DFT results

At the r2SCAN on HSE06 geometries level, the (Ti_Si + H_i) complex in beta-Si3N4 (charge 0, spin 1/2, about Cs symmetry, nucleus: Si with 4 N at 1.67 to 1.74 Å, 3.2 Å from the atom with the most spin) (remark: the isotropic part lacks core polarization) shows an isotropic part of the ²⁹Si hyperfine tensor of -35.9 MHz and a ²⁹Si dipolar hyperfine coupling T (A∥ = a_iso + 2T) of -1.97 MHz.

According to harmonic transition-state theory on rev-vdW-DF2, decomposition of adsorbed C2H5 to adsorbed CH3 and adsorbed CH2 on the Cu(111) surface (remark: this method missed its lab check on barriers) has a log₁₀ of the forward rate constant k_f (s⁻¹) at 200 °C of -2.9, a log₁₀ of the forward rate constant k_f (s⁻¹) at 300 °C of -0.1, a log₁₀ of the forward rate constant k_f (s⁻¹) at 400 °C of 1.8 and a log10 of the reverse rate constant in s⁻¹ at 300 °C, per site at unit coverages of 7.6.